First-principles data

Crystal & Space group & Case & Method & Remark & Result \\
\hline
monoclinic hafnium dioxide & P2$_1$/c, #14 & Fe atom occupying a Hf lattice site (Fe$_{\mathrm{Hf}}$), net spin 4 μB at charge 0 and 5 μB at charge -1 & r2SCAN & the spin is unsure & mass-weighted atomic displacement between the relaxed 0 and -1 charge states 2.56 amu^½ Å; max. atomic displacement, 0/-1 0.20 Å \\
beta-silicon nitride & - & native Si interstitial (Si$_{\mathrm{i}}$), net spin 1 μB at charge -3 and 0 μB at charge -4, in a metastable form at charge -3 & HSE06 & an unsure charge correction & mass-weighted atomic displacement between the relaxed -3 and -4 charge states 1.88 amu^½ Å; max. atomic displacement, -3/-4 0.20 Å \\